When (NH4)8(BrO4)(IO4)7 (C2) is calculated with HSE06+D3, the ΔHf is -0.4 eV per atom.
When ordered RuSe₁.₅S₀.₅ (P2₁, #4) is calculated with r²SCAN+rVV10, the rigidity modulus is 110 GPa and the modulus of elasticity in tension is 270 GPa.
We ran DFT-LDA on Sc₆Nb₂₁C₂₆ (Fm3̄m, #225) and found that its rigidity modulus is 203 GPa and its modulus of elasticity in tension is 494 GPa.
We ran r2SCAN meta-GGA on Cd₄S₇ (R3, #146) and found that its D_calc is 4.50 g/cc, its formation energy with respect to competing phases is 108 meV per atom and its crystal binding energy relative to isolated atoms is 2.75 eV per atom.
When YHfNbO₆ (P2/c, #13) is calculated with HSE06 hybrid DFT, the calculated energy gap is 5.2 eV.
We ran r²SCAN+rVV10 on RbLa4InTe4 (P2/m) and found that its ΔHf is -1.5 eV per atom.
We ran HSE06 hybrid DFT on LiBe2InTe4 (I-4) and found that its magnetic moment per atom is 0.0 Bohr magnetons per atom.
When KSi (P4̄3n, #218) is calculated with derived from HSE06, and from the study of doping limits (r²SCAN, against HSE06's band edges), the energy difference between the n-type and p-type doping limits is 1.79 eV.
When V₃O₇ (P4/nmm, #129) is calculated with r2SCAN meta-GGA, the ΔHf is -2.5 eV per atom. Experiment gives V3O7 (C2/c) a formation enthalpy of -2327.9 kJ/mol (298 K).
When Nb2MoIn (I4/mmm) is calculated with r2SCAN meta-GGA, the ΔHf is 0.0 eV per atom.
When the (001) surface of MnSi2 (Fddd) is calculated with r2SCAN meta-GGA, the E_surf is 0.9 J m⁻².
When LiNdS₂ (R3̄m, #166) is calculated with r2SCAN meta-GGA, the r2SCAN high-frequency relative permittivity is 5.60.
When Si₃N₄ (R3, #146) is calculated with r2SCAN meta-GGA, the magnetic moment per atom is 0.0 Bohr magnetons per atom.
When Ni3Ga4Si3 (Im-3m) is calculated with r2SCAN meta-GGA, the ΔHf is -0.1 eV per atom.
We ran r2SCAN meta-GGA on Rb₄Hf₂B₇N₇F₁₂ (P3̄, #147) and found that its ΔHf is -2.7 eV per atom.
When CsAlO₂ (C2/c, #15) is calculated with r2SCAN meta-GGA, the calculated energy gap is 4.5 eV.
When CaCdNb₂O₇ (Ima2, #46) is calculated with DFT (PBEsol), the D_calc is 5.33 g/cc and the formation energy with respect to competing phases is 15 meV per atom.
When a (010) slab of AgCuSiS₃ (Cc, #9) (slab: large) is calculated with the study of adsorption in HSE06+D4 (starting from r²SCAN's structures), the E_ads of CO (HSE06+D4) is -0.54 eV.
We ran r2SCAN meta-GGA on Nb₂ReRuAu₂ (P4mm, #99) and found that its bulk modulus K is 200 GPa.
When SmZnAsO (R-3m) is calculated with r2SCAN meta-GGA (remark: 4f moments left out), the magnetic moment per atom is 0.0 Bohr magnetons per atom.
When CuMg₃₀BSe₃₂ (P4̄3m, #215) is calculated with HSEsol, the D_calc is 3.42 g/cc and the formation energy with respect to competing phases is 56 meV per atom.
When Mg₃Be₄Te₇ (P2₁, #4) is calculated with r²SCAN+rVV10, the V/N is 27 Å^3/atom.
We ran r2SCAN meta-GGA on Re3TcC2 (P63/mmc) and found that its V/N is 11 Å^3/atom.
When LaYCu₄ (Immm, #71) is calculated with r2SCAN meta-GGA, the magnetic moment per atom is 0.0 Bohr magnetons per atom.